Simulation summary

With HSE, we obtain for AgC8N16Na15 (Cm) a calculated VBM–CBM gap of 3.88 eV.

Calculations on FeSi (Pm-3m) with r²SCAN yield a formation energy of the most stable exchange antisite pair of 3.96 eV.